{"compound": "A-type La₂O₃", "system": "complex of an oxygen interstitial and an oxygen interstitial, charge -2, at a 6-fold site of O, C1 symmetry, atom: the defect's O nearest to La, with 6 La and 6 O as neighbours", "method": "DFT (r2SCAN)", "Einstein frequency along the stiffest axis (all other atoms fixed) [cm^-1]": 393, "ν̃_E (intermediate-stiffness axis, all other atoms fixed) [cm^-1]": 379, "lowest principal Einstein frequency of the atom with the rest of the lattice held fixed [cm^-1]": 311}
{"compound": "4H-SiC", "space_group": "#186", "system": "complex of scandium substituting for silicon and an interstitial fluorine atom, 4H polytype, charge +1, Cs symmetry, atom: the defect's F, with 1 C and 1 Sc as neighbours", "method": "HSE06 at r2SCAN's lattice", "Einstein frequency along the stiffest axis (all other atoms fixed) [cm^-1]": 799}
{"compound": "rutile GeO₂", "system": "complex of aluminum substituting for germanium and nitrogen substituting for oxygen, charge +4, C1 symmetry, atom: the defect's N, with 2 O as neighbours", "method": "DFT (r2SCAN)", "remark": "the defect has a further local mode, which wasn't calculated; further local modes may be missing", "Einstein frequency along the stiffest axis (all other atoms fixed) [cm^-1]": 972, "ν̃_E (intermediate-stiffness axis, all other atoms fixed) [cm^-1]": 951, "lowest principal Einstein frequency of the atom with the rest of the lattice held fixed [cm^-1]": 432}
{"compound": "α-CaF₂", "system": "oxygen substituting for fluorine, charge -1, Td symmetry, atom: the defect's O, with 4 Ca as neighbours", "method": "DFT (r2SCAN)", "Einstein frequency along the stiffest axis (all other atoms fixed) [cm^-1]": 426, "ν̃_E (intermediate-stiffness axis, all other atoms fixed) [cm^-1]": 423, "lowest principal Einstein frequency of the atom with the rest of the lattice held fixed [cm^-1]": 421}
{"compound": "monoclinic Ga₂O₃", "system": "complex of beryllium substituting for gallium and an interstitial lithium atom, charge 0, at a 4-fold site of Ga, Cs symmetry, atom: the defect's Be, with 3 O and 1 Li as neighbours", "method": "DFT (r2SCAN)", "Einstein frequency along the stiffest axis (all other atoms fixed) [cm^-1]": 861, "ν̃_E (intermediate-stiffness axis, all other atoms fixed) [cm^-1]": 774, "lowest principal Einstein frequency of the atom with the rest of the lattice held fixed [cm^-1]": 421}
{"compound": "GaP", "system": "oxygen substituting for phosphorus, charge +1, C3v symmetry, atom: the defect's O, with 3 Ga as neighbours", "method": "DFT (r2SCAN)", "Einstein frequency along the stiffest axis (all other atoms fixed) [cm^-1]": 391, "ν̃_E (intermediate-stiffness axis, all other atoms fixed) [cm^-1]": 389, "lowest principal Einstein frequency of the atom with the rest of the lattice held fixed [cm^-1]": 258}
{"compound": "GaAs", "system": "complex of magnesium substituting for gallium and an interstitial lithium atom, charge 0, C2v symmetry, atom: the defect's Mg, with 4 As and 1 Li as neighbours", "method": "DFT (r2SCAN)", "Einstein frequency along the stiffest axis (all other atoms fixed) [cm^-1]": 315, "ν̃_E (intermediate-stiffness axis, all other atoms fixed) [cm^-1]": 308, "lowest principal Einstein frequency of the atom with the rest of the lattice held fixed [cm^-1]": 261}
{"compound": "polar orthorhombic HfO₂", "space_group": "#29", "system": "complex of silicon substituting for hafnium and an oxygen interstitial, charge -2, at a 3-fold site of O, C1 symmetry, atom: the defect's O, with 1 Si, 2 Hf and 6 O as neighbours", "method": "DFT (r2SCAN)", "Einstein frequency along the stiffest axis (all other atoms fixed) [cm^-1]": 735, "ν̃_E (intermediate-stiffness axis, all other atoms fixed) [cm^-1]": 562, "lowest principal Einstein frequency of the atom with the rest of the lattice held fixed [cm^-1]": 348}